Relaxed structures from a DFT study of atomic Cl adsorbed on Si-terminated NiSi2(111) precovered with 15.6 Ni per nm²

They can include metastable forms and reference structures, such as a clean host or a free molecule. Learned potentials proposed many of the starting structures, and made any amorphous part.

A slab (ClNi54Si72), relaxed in rev-vdW-DF2 with the first 54 atoms held:
127
Lattice="11.5344 0 0 -5.7672 9.9891 0 0 0 27.5" pbc="T T F"
Si 0 2.22 6
Si 3.845 2.22 6
Si 7.69 2.22 6
Si -1.922 5.55 6
Si 1.922 5.55 6
Si 5.767 5.55 6
Si -3.845 8.879 6
Si 0 8.879 6
Si 3.845 8.879 6
Ni 1.922 1.11 6.785
Ni 5.767 1.11 6.785
Ni 9.612 1.11 6.785
Ni 0 4.44 6.785
Ni 3.845 4.44 6.785
Ni 7.69 4.44 6.785
Ni -1.922 7.769 6.785
Ni 1.922 7.769 6.785
Ni 5.767 7.769 6.785
Si 0 0 7.57
Si 3.845 0 7.57
Si 7.69 0 7.57
Si -1.922 3.33 7.57
Si 1.922 3.33 7.57
Si 5.767 3.33 7.57
Si -3.845 6.659 7.57
Si 0 6.659 7.57
Si 3.845 6.659 7.57
Si 1.922 1.11 9.139
Si 5.767 1.11 9.139
Si 9.612 1.11 9.139
Si 0 4.44 9.139
Si 3.845 4.44 9.139
Si 7.69 4.44 9.139
Si -1.922 7.769 9.139
Si 1.922 7.769 9.139
Si 5.767 7.769 9.139
Ni 0 0 9.924
Ni 3.845 0 9.924
Ni 7.69 0 9.924
Ni -1.922 3.33 9.924
Ni 1.922 3.33 9.924
Ni 5.767 3.33 9.924
Ni -3.845 6.659 9.924
Ni 0 6.659 9.924
Ni 3.845 6.659 9.924
Si 0 2.22 10.709
Si 3.845 2.22 10.709
Si 7.69 2.22 10.709
Si -1.922 5.55 10.709
Si 1.922 5.55 10.709
Si 5.767 5.55 10.709
Si -3.845 8.879 10.709
Si 0 8.879 10.709
Si 3.845 8.879 10.709
Si -1.909 3.321 12.286
Si 1.932 3.32 12.286
Si 5.78 3.329 12.291
Si 0.011 6.649 12.284
Si -3.834 6.654 12.285
Si 3.858 6.654 12.285
Si -5.756 9.975 12.298
Si -1.914 9.98 12.283
Si 1.936 9.98 12.283
Ni 0.011 2.214 13.045
Ni 3.849 2.21 13.038
Ni 7.71 2.21 13.038
Ni -1.916 5.54 13.038
Ni 1.939 5.54 13.037
Ni 5.779 5.557 13.043
Ni -3.824 8.865 13.049
Ni 0.011 8.872 13.03
Ni 3.846 8.865 13.05
Si 1.925 1.09 13.934
Si 5.779 1.117 13.905
Si 9.631 1.089 13.935
Si 0.011 4.441 13.921
Si 3.871 4.43 13.921
Si 7.684 4.43 13.92
Si -1.907 7.754 13.946
Si 1.928 7.755 13.947
Si 5.777 7.781 13.946
Si 0.01 8.916 15.342
Si 0.012 2.228 15.399
Si 3.824 2.198 15.388
Si 7.739 2.198 15.388
Si -1.959 5.517 15.377
Si 1.983 5.519 15.376
Si 5.779 5.599 15.41
Si -3.803 8.849 15.421
Si 3.826 8.85 15.421
Ni 5.785 1.159 16.144
Ni 1.912 1.07 16.178
Ni 9.656 1.069 16.179
Ni 3.917 4.407 16.162
Ni 7.648 4.407 16.161
Ni 0.017 4.465 16.157
Ni -1.858 7.733 16.204
Ni 1.889 7.735 16.206
Ni 5.782 7.822 16.195
Ni 0.012 8.944 17.52
Ni 0.012 2.232 17.619
Ni 3.827 2.211 17.608
Ni 7.733 2.214 17.608
Ni -1.97 5.524 17.59
Ni 1.996 5.527 17.589
Ni 5.78 5.603 17.639
Si 0.013 6.624 17.643
Ni -3.764 8.824 17.661
Ni 3.788 8.821 17.662
Si 5.78 3.346 18.04
Si 5.779 9.958 18.062
Si 1.93 3.324 18.248
Si -1.909 9.978 18.221
Si 1.935 9.979 18.214
Si -1.902 3.323 18.259
Si -3.791 6.671 18.345
Si 3.818 6.67 18.347
Ni 1.916 1.086 18.732
Ni 5.78 1.135 18.683
Ni 9.641 1.085 18.731
Ni 3.872 4.429 18.735
Ni 7.688 4.431 18.735
Ni 0.014 4.494 18.683
Ni 5.78 7.784 18.757
Ni -1.708 7.727 18.855
Ni 1.732 7.729 18.856
Cl 0.012 7.605 20.438

A slab (ClNi54Si72), relaxed in rev-vdW-DF2 with the first 54 atoms held:
127
Lattice="11.5344 0 0 -5.7672 9.9891 0 0 0 27.5" pbc="T T F"
Si 0 2.22 6
Si 3.845 2.22 6
Si 7.69 2.22 6
Si -1.922 5.55 6
Si 1.922 5.55 6
Si 5.767 5.55 6
Si -3.845 8.879 6
Si 0 8.879 6
Si 3.845 8.879 6
Ni 1.922 1.11 6.785
Ni 5.767 1.11 6.785
Ni 9.612 1.11 6.785
Ni 0 4.44 6.785
Ni 3.845 4.44 6.785
Ni 7.69 4.44 6.785
Ni -1.922 7.769 6.785
Ni 1.922 7.769 6.785
Ni 5.767 7.769 6.785
Si 0 0 7.57
Si 3.845 0 7.57
Si 7.69 0 7.57
Si -1.922 3.33 7.57
Si 1.922 3.33 7.57
Si 5.767 3.33 7.57
Si -3.845 6.659 7.57
Si 0 6.659 7.57
Si 3.845 6.659 7.57
Si 1.922 1.11 9.139
Si 5.767 1.11 9.139
Si 9.612 1.11 9.139
Si 0 4.44 9.139
Si 3.845 4.44 9.139
Si 7.69 4.44 9.139
Si -1.922 7.769 9.139
Si 1.922 7.769 9.139
Si 5.767 7.769 9.139
Ni 0 0 9.924
Ni 3.845 0 9.924
Ni 7.69 0 9.924
Ni -1.922 3.33 9.924
Ni 1.922 3.33 9.924
Ni 5.767 3.33 9.924
Ni -3.845 6.659 9.924
Ni 0 6.659 9.924
Ni 3.845 6.659 9.924
Si 0 2.22 10.709
Si 3.845 2.22 10.709
Si 7.69 2.22 10.709
Si -1.922 5.55 10.709
Si 1.922 5.55 10.709
Si 5.767 5.55 10.709
Si -3.845 8.879 10.709
Si 0 8.879 10.709
Si 3.845 8.879 10.709
Si -1.91 3.322 12.283
Si 1.934 3.325 12.29
Si 5.78 3.328 12.291
Si -3.834 6.652 12.288
Si 0.015 6.65 12.29
Si 3.857 6.652 12.28
Si -5.756 9.98 12.288
Si -1.909 9.982 12.284
Si 1.939 9.979 12.291
Ni 0.005 2.218 13.037
Ni 3.856 2.208 13.036
Ni 7.708 2.217 13.038
Ni -1.91 5.533 13.038
Ni 1.943 5.546 13.043
Ni 5.772 5.555 13.046
Ni -3.829 8.875 13.036
Ni 0.007 8.873 13.036
Ni 3.863 8.86 13.045
Si 1.922 1.106 13.918
Si 5.786 1.107 13.917
Si 9.623 1.087 13.925
Si 0.025 4.442 13.927
Si 3.858 4.427 13.928
Si 7.686 4.44 13.927
Si -1.915 7.752 13.919
Si 1.93 7.766 13.928
Si 5.79 7.77 13.96
Si -0.011 2.23 15.385
Si 3.855 2.175 15.383
Si 7.726 2.223 15.389
Si -1.909 5.514 15.385
Si 1.975 5.561 15.407
Si 5.747 5.561 15.402
Si 3.857 8.832 15.401
Si -3.811 8.883 15.385
Si -0.022 8.885 15.383
Ni 1.901 1.114 16.158
Ni 5.809 1.113 16.157
Ni 9.63 1.058 16.165
Ni 3.868 4.375 16.171
Ni 7.67 4.447 16.167
Ni 0.058 4.455 16.165
Ni -1.914 7.721 16.158
Ni 1.895 7.788 16.171
Ni 5.82 7.781 16.225
Ni -0.023 2.23 17.601
Ni 3.848 2.17 17.6
Ni 7.718 2.222 17.607
Ni -1.914 5.5 17.601
Ni 1.989 5.573 17.637
Ni 5.714 5.59 17.622
Ni 3.863 8.789 17.622
Ni -3.816 8.883 17.603
Ni -0.025 8.887 17.599
Si 1.923 3.32 18.085
Si 5.772 3.331 18.1
Si -3.837 6.646 18.068
Si 0.005 6.644 18.084
Si -5.763 9.982 18.06
Si 1.937 9.97 18.102
Si 9.617 3.316 18.308
Si -1.923 9.972 18.288
Si 3.876 6.661 18.606
Ni 1.903 1.109 18.727
Ni 5.788 1.11 18.718
Ni 9.619 1.069 18.712
Ni 0.026 4.441 18.728
Ni 3.847 4.383 18.728
Ni 7.672 4.445 18.718
Ni -1.92 7.732 18.723
Ni 1.889 7.777 18.728
Ni 5.864 7.814 18.872
Cl 4.774 7.17 20.746

A slab (ClNi54Si72), relaxed in rev-vdW-DF2 with the first 54 atoms held:
127
Lattice="11.5344 0 0 -5.7672 9.9891 0 0 0 27.5" pbc="T T F"
Si 0 2.22 6
Si 3.845 2.22 6
Si 7.69 2.22 6
Si -1.922 5.55 6
Si 1.922 5.55 6
Si 5.767 5.55 6
Si -3.845 8.879 6
Si 0 8.879 6
Si 3.845 8.879 6
Ni 1.922 1.11 6.785
Ni 5.767 1.11 6.785
Ni 9.612 1.11 6.785
Ni 0 4.44 6.785
Ni 3.845 4.44 6.785
Ni 7.69 4.44 6.785
Ni -1.922 7.769 6.785
Ni 1.922 7.769 6.785
Ni 5.767 7.769 6.785
Si 0 0 7.57
Si 3.845 0 7.57
Si 7.69 0 7.57
Si -1.922 3.33 7.57
Si 1.922 3.33 7.57
Si 5.767 3.33 7.57
Si -3.845 6.659 7.57
Si 0 6.659 7.57
Si 3.845 6.659 7.57
Si 1.922 1.11 9.139
Si 5.767 1.11 9.139
Si 9.612 1.11 9.139
Si 0 4.44 9.139
Si 3.845 4.44 9.139
Si 7.69 4.44 9.139
Si -1.922 7.769 9.139
Si 1.922 7.769 9.139
Si 5.767 7.769 9.139
Ni 0 0 9.924
Ni 3.845 0 9.924
Ni 7.69 0 9.924
Ni -1.922 3.33 9.924
Ni 1.922 3.33 9.924
Ni 5.767 3.33 9.924
Ni -3.845 6.659 9.924
Ni 0 6.659 9.924
Ni 3.845 6.659 9.924
Si 0 2.22 10.709
Si 3.845 2.22 10.709
Si 7.69 2.22 10.709
Si -1.922 5.55 10.709
Si 1.922 5.55 10.709
Si 5.767 5.55 10.709
Si -3.845 8.879 10.709
Si 0 8.879 10.709
Si 3.845 8.879 10.709
Si -1.909 3.324 12.283
Si 1.933 3.324 12.283
Si 5.78 3.322 12.286
Si -3.83 6.651 12.289
Si 0.012 6.651 12.283
Si 3.854 6.651 12.29
Si -5.755 9.986 12.29
Si -1.909 9.982 12.286
Si 1.934 9.982 12.286
Ni 0.012 2.223 13.044
Ni 3.857 2.213 13.037
Ni 7.702 2.212 13.037
Ni -1.903 5.538 13.043
Ni 1.926 5.538 13.044
Ni 5.779 5.542 13.038
Ni -3.832 8.873 13.038
Ni 0.013 8.873 13.037
Ni 3.856 8.873 13.039
Si 1.932 1.107 13.924
Si 5.778 1.104 13.923
Si 9.625 1.106 13.924
Si 3.852 4.434 13.924
Si 7.705 4.432 13.923
Si -1.908 7.76 13.923
Si 1.933 7.76 13.924
Si 5.779 7.763 13.924
Si 0.011 4.433 13.984
Si 0.014 2.21 15.389
Si 3.857 2.213 15.386
Si 7.702 2.209 15.385
Si -1.913 5.544 15.389
Si 1.937 5.543 15.389
Si 5.781 5.544 15.389
Si -3.834 8.87 15.389
Si 0.016 8.873 15.385
Si 3.861 8.87 15.39
Ni 1.942 1.097 16.165
Ni 5.782 1.101 16.161
Ni 9.628 1.098 16.164
Ni 3.866 4.43 16.165
Ni 7.704 4.426 16.163
Ni -1.903 7.764 16.163
Ni 1.941 7.762 16.164
Ni 5.785 7.759 16.167
Ni 0.015 4.431 16.268
Ni 0.013 2.218 17.602
Ni 3.858 2.212 17.606
Ni 7.699 2.209 17.605
Ni -1.908 5.542 17.602
Ni 1.931 5.539 17.603
Ni 5.781 5.545 17.608
Ni -3.834 8.87 17.608
Ni 0.014 8.876 17.605
Ni 3.857 8.873 17.61
Si -1.902 3.329 18.132
Si 1.926 3.328 18.14
Si 0.011 6.642 18.134
Si 5.78 3.322 18.165
Si -3.831 6.651 18.179
Si 3.855 6.651 18.171
Si -5.755 9.984 18.173
Si -1.909 9.982 18.163
Si 1.935 9.982 18.176
Ni 1.933 1.108 18.724
Ni 5.779 1.103 18.738
Ni 9.626 1.111 18.724
Ni 3.852 4.431 18.724
Ni 7.707 4.429 18.723
Ni -1.905 7.76 18.723
Ni 1.928 7.757 18.724
Ni 5.777 7.763 18.734
Ni 0.011 4.433 18.904
Cl 0.042 4.411 21.031

A slab (ClNi54Si72), relaxed in rev-vdW-DF2 with the first 54 atoms held:
127
Lattice="11.5344 0 0 -5.7672 9.9891 0 0 0 27.5" pbc="T T F"
Si 0 2.22 6
Si 3.845 2.22 6
Si 7.69 2.22 6
Si -1.922 5.55 6
Si 1.922 5.55 6
Si 5.767 5.55 6
Si -3.845 8.879 6
Si 0 8.879 6
Si 3.845 8.879 6
Ni 1.922 1.11 6.785
Ni 5.767 1.11 6.785
Ni 9.612 1.11 6.785
Ni 0 4.44 6.785
Ni 3.845 4.44 6.785
Ni 7.69 4.44 6.785
Ni -1.922 7.769 6.785
Ni 1.922 7.769 6.785
Ni 5.767 7.769 6.785
Si 0 0 7.57
Si 3.845 0 7.57
Si 7.69 0 7.57
Si -1.922 3.33 7.57
Si 1.922 3.33 7.57
Si 5.767 3.33 7.57
Si -3.845 6.659 7.57
Si 0 6.659 7.57
Si 3.845 6.659 7.57
Si 1.922 1.11 9.139
Si 5.767 1.11 9.139
Si 9.612 1.11 9.139
Si 0 4.44 9.139
Si 3.845 4.44 9.139
Si 7.69 4.44 9.139
Si -1.922 7.769 9.139
Si 1.922 7.769 9.139
Si 5.767 7.769 9.139
Ni 0 0 9.924
Ni 3.845 0 9.924
Ni 7.69 0 9.924
Ni -1.922 3.33 9.924
Ni 1.922 3.33 9.924
Ni 5.767 3.33 9.924
Ni -3.845 6.659 9.924
Ni 0 6.659 9.924
Ni 3.845 6.659 9.924
Si 0 2.22 10.709
Si 3.845 2.22 10.709
Si 7.69 2.22 10.709
Si -1.922 5.55 10.709
Si 1.922 5.55 10.709
Si 5.767 5.55 10.709
Si -3.845 8.879 10.709
Si 0 8.879 10.709
Si 3.845 8.879 10.709
Si -1.914 3.321 12.283
Si 1.94 3.32 12.291
Si 5.78 3.321 12.285
Si -3.837 6.655 12.285
Si 0.011 6.656 12.283
Si 3.855 6.655 12.286
Si -5.758 9.982 12.286
Si -1.908 9.982 12.285
Si 1.929 9.985 12.298
Ni 0.005 2.209 13.037
Ni 3.869 2.206 13.043
Ni -1.912 5.543 13.03
Ni 5.773 5.539 13.037
Ni 1.935 5.551 13.037
Ni -3.833 8.879 13.037
Ni 3.858 8.872 13.044
Ni 7.7 2.225 13.05
Ni 0.001 8.868 13.05
Si 1.938 1.119 13.919
Si 5.795 1.094 13.946
Si 9.608 1.104 13.934
Si 0.023 4.426 13.908
Si 3.844 4.422 13.919
Si 7.695 4.442 13.946
Si -1.921 7.764 13.946
Si 1.926 7.776 13.934
Si 5.785 7.759 13.919
Si -1.871 5.52 15.343
Si -0.017 2.192 15.388
Si 3.908 2.183 15.407
Si 7.698 2.251 15.421
Si 5.734 5.513 15.376
Si 1.938 5.579 15.388
Si -3.831 8.927 15.376
Si -0.022 8.856 15.421
Si 3.871 8.865 15.398
Ni 0.067 4.401 16.147
Ni 5.839 1.068 16.194
Ni 9.59 1.093 16.178
Ni 1.948 1.161 16.16
Ni 3.814 4.392 16.16
Ni 7.708 4.486 16.204
Ni -1.954 7.731 16.204
Ni 5.816 7.741 16.155
Ni 1.927 7.797 16.178
Ni -1.847 5.507 17.523
Ni -0.003 2.185 17.608
Ni 3.906 2.185 17.636
Ni 5.736 5.498 17.589
Ni 1.95 5.569 17.608
Si 7.678 6.667 17.647
Ni -3.817 8.932 17.589
Ni 3.873 8.864 17.619
Ni 7.696 2.298 17.661
Ni -0.064 8.834 17.661
Si 1.956 3.311 18.044
Si 7.682 0.005 18.07
Si -1.909 3.323 18.22
Si 0.012 6.651 18.223
Si 5.815 3.347 18.336
Si 3.863 6.658 18.252
Si -1.913 9.939 18.332
Si -5.756 9.974 18.256
Ni 1.94 1.116 18.733
Ni 9.601 1.096 18.732
Ni 0.041 4.416 18.686
Ni 3.848 4.423 18.733
Ni 5.832 7.732 18.682
Ni 1.929 7.786 18.732
Ni 5.796 1.093 18.753
Ni 7.773 4.623 18.857
Ni -2.039 7.606 18.857
Cl -2.99 6.166 20.434
